Simulation summary

When NaC3O3 (Fddd) is calculated with r2SCAN meta-GGA, the formation energy is -0.98 eV per atom.
We ran r2SCAN meta-GGA on LaFeRhGe2 (I-4m2) and found that its formation energy is -0.69 eV per atom.